First-principles data

crystal & case & method & remark & result \\
\hline
H-terminated Si(111) (one H per top-layer Si atom) & Cl atom (in ClMoO2; bonded to Mo) of the adsorbed product of the step Si-H* + MoO2Cl2 → Si-MoO2Cl* + HCl, at a coverage of 0.87/nm² & HSE06 ΔSCF on r2SCAN+rVV10 geometries & its lab check passed, but had no case like this; the product may have lower forms; less sure, as electrons probably drifted into a level that the hole pulls down & core-level Cl 2p3/2 binding energy (from the vacuum level of the adsorbate-free surface, calibrated to one measured line) 204.19 eV \\
pristine Cu(111) & Cl atom (in ClGa; bonded to Ga) of reacted GaCl3 (split into ClGa (on Cu) and 2 × Cl (on Cu)), at a coverage of 1.14/nm² & r2SCAN ΔSCF on r2SCAN+rVV10 geometries & its lab check passed, but had no case like this; other products may be lower & core-level Cl 2p3/2 binding energy (from the Fermi level, calibrated to one measured line) 198.49 eV \\
pristine Rh(111) & Cl atom (in AlCl2; bonded to Al, and to Rh of the surface) of reacted AlCl3 (split into AlCl2 (on Rh) and Cl (on Rh)), at a coverage of 1.01/nm² & PBEsol ΔSCF on r2SCAN+rVV10 geometries & its lab check passed, but had no case like this; other products may be lower & core-level Cl 2p3/2 binding energy (from the Fermi level, calibrated to one measured line) 198.55 eV \\
pristine Ir(111) & Cl atom (in AlCl2; bonded to Al, and to Ir of the surface) of the adsorbed product of the step AlCl3 → AlCl2* + Cl*, at a coverage of 0.98/nm² & RPBE ΔSCF on r2SCAN+rVV10 geometries & its lab check passed, but had no case like this; the product may have lower forms & core-level Cl 2p3/2 binding energy (from the Fermi level, calibrated to one measured line) 198.49 eV \\
gaseous dichloro(methyl)aluminium (AlMeCl2) & Cl atom (bonded to Al; one of 2 alike), free gas-phase molecule & PBEsol ΔSCF on r2SCAN+rVV10 geometries & its lab check passed, but lacked some of these elements & core-level Cl 2p3/2 binding energy (from the vacuum level, calibrated to one measured line) 205.90 eV; core-level Cl 2p3/2 binding-energy shift (relative to Cl bonded to H in gaseous HCl) -1.49 eV \\
α-cristobalite SiO2(101) with 4.9 single silanols per nm² & Cl atom (in BCl3HHfO2; bonded to Hf; one of 3 alike) of the adsorbed product of the step B-O-H* + HfCl4 → B-O-HfCl3* + HCl (earlier: BCl3 binds at O-H and loses Cl as HCl, then H2O replaces the grafted group's Cl with OH, releasing HCl (twice)), coverage 0.61 per nm² & r2SCAN ΔSCF on r2SCAN+rVV10 geometries & its lab check passed, but had no case like this; the product may have lower forms & core-level Cl 2p3/2 binding energy (from the vacuum level of the adsorbate-free surface, calibrated to one measured line) 204.44 eV \\
clean (110) surface of RuAl & Cl atom (in ClIn; bonded to In, and to Ru of the surface) of reacted InCl3 (split into ClIn (on Ru) and 2 × Cl (on Al and Ru)), at a coverage of 1.00/nm² & RPBE ΔSCF on r2SCAN+rVV10 geometries & its lab check passed, but had no case like this; other products may be lower & core-level Cl 2p3/2 binding energy (from the Fermi level, calibrated to one measured line) 198.19 eV \\
hydroxylated m-HfO$_2$($\bar{1}$11) slab with 2.3 singly coordinated and 2.3 bridge-bonded OH groups per nm² of surface & Cl atom (bonded to Si; one of 3 alike) of intact adsorbed Si2Cl6, at a coverage of 0.76/nm² & PBEsol ΔSCF on r2SCAN+rVV10 geometries & its lab check passed, but had no case like this; partly dissociated, with a bond stretched by over 18%; at best metastable, as a reacted form is lower & core-level Cl 2p3/2 binding energy (from the vacuum level of the adsorbate-free surface, calibrated to one measured line) 204.49 eV \\
bare Co(0001) & Cl atom (bonded to Mo, and to 3 Co of the surface; one of 2 alike) of intact adsorbed MoCl5, coverage 1.19 per nm² & r2SCAN ΔSCF on r2SCAN+rVV10 geometries & its lab check passed, but had no case like this; at best metastable, as a reacted form is lower & core-level Cl 2p3/2 binding energy (from the Fermi level, calibrated to one measured line) 199.04 eV \\
Mo(110) with one threefold-site O atom per two top-layer Mo atoms (2×1 periodicity) & Cl atom (in Cl2HSi; bonded to Si; one of 2 alike) of reacted SiHCl3 (split into Cl2HSi (on O) and Cl (on Mo)), at a coverage of 0.89/nm² & r2SCAN ΔSCF on r2SCAN+rVV10 geometries & its lab check passed, but had no case like this; other products may be lower & core-level Cl 2p3/2 binding energy (from the Fermi level, calibrated to one measured line) 200.25 eV \\
amorphous InGaZnO4 with 6.9 OH per nm² & Cl atom (bonded to Zn of the surface; accepting an H bond from O) of reacted GaCl3 (split into Cl2Ga (on O) and Cl (on Zn)), coverage 0.86 per nm² & PBEsol ΔSCF on r2SCAN+rVV10 geometries & its lab check passed, but had no case like this; one small patch, and a learned potential made the glass; the surface is metastable, as it has a lower form; other products may be lower & core-level Cl 2p3/2 binding energy (from the vacuum level of the adsorbate-free surface, calibrated to one measured line) 203.09 eV \\
Ru(0001) with a quarter monolayer of atomic oxygen adsorbed at hcp hollows in a (2×2) arrangement & Cl atom (bonded to 3 Ru of the surface) of the adsorbed product of the step HfCl4 → HfCl3* + Cl*, at a coverage of 0.99/nm² & PBEsol ΔSCF on r2SCAN+rVV10 geometries & its lab check passed, but had no case like this; the product may have lower forms & core-level Cl 2p3/2 binding energy (from the Fermi level, calibrated to one measured line) 198.64 eV \\